## B_Si with additional H near the SiO$_{2}$/Si(001) interface of model 2, 2.8 Å from interface 1 on the Si side
HISS results
remark: one site in one model; includes a wider rearrangement of the stack; not checked against measurements
binding energy (positive if bound) relative to a free H atom (charge -1 before and after): 1.61 eV
binding energy (positive if bound) relative to a free H atom (Fermi level at the VBM of Si): 2.75 eV
binding energy (positive if bound) relative to a free H atom (Fermi level at mid-gap of Si): 2.05 eV
binding energy (positive if bound) relative to a free H atom (Fermi level at the CBM of Si): 1.61 eV

## N substituting for O together with added H near the amorphous SiO$_{2}$/amorphous InGaZnO$_{4}$ interface (structural model 2), 3.5 Å deep in a-InGaZnO$_{4}$, measured from interface 2
HSE06 results
remark: one site in one model; includes a wider rearrangement of the stack; not checked against measurements
binding energy (positive if bound) relative to a free H atom (Fermi level at mid-gap of amorphous InGaZnO4): 4.18 eV

## O vacancy with added H near the interface of SiO2 on the polar faces of 4H-SiC (model 3), depth 0.8 Å in a-SiO$_{2}$ from interface 1, on Si-face 4H-SiC (0001)
HISS results
remark: one site in one model; its depth differs with its charge; not checked against measurements
binding energy (positive if bound) relative to a free H atom (charge 0 before and after): 1.39 eV
binding energy (positive if bound) relative to a free H atom (Fermi level at the CBM of 4H-SiC): 1.72 eV

## oxygen-vacancy–hydrogen complex near the interface of m-HfO$_{2}$(001) grown on a-SiO$_{2}$, within monoclinic HfO$_{2}$, 0.7 Å away from interface no. 1
HISS results
remark: one site in one model; the defect moves or rebonds away from this site; the passivant doesn't stay bonded at the defect; a nearby site is lower; a lower state of another sort isn't counted; its depth differs with its charge; not checked against measurements
binding energy (positive if bound) relative to a free H atom (charge +2 before and after): 0.33 eV